First-principles data

Compound; System; Theory; Remark; Free-surface segregation energy from a substitutional site in bulk Au (negative if bound) (solute left where the cleavage finds it) [eV]
Cl at the Σ11 (113)[1-10] symmetric tilt grain boundary of fcc Au; solute concentration at the boundary of 1 atom/0.71 nm²; r2SCAN; not checked against measurements; -2.16